Q: What does LAK + Boltzmann transport with a constant relaxation time give for LaIr3 (R-3m) (r²SCAN geometry) (remark: the same calculation in r2SCAN missed its lab check on Hall coefficients for a constant mean free path)?
A: The ordinary low-field Hall coefficient RH for B ∥ a at 295 K (negative for electrons) is 3.24 ×10⁻¹⁰ m³/C, the ordinary part of the weak-field Hall coefficient at 295 K for H//c (RH < 0 if electron-like) is 3.54 ×10⁻¹⁰ m³/C and the ordinary Hall effect (OHE) coefficient averaged over orientations at 295 K (weak field, negative for electrons) is 3.34 ×10⁻¹⁰ m³/C.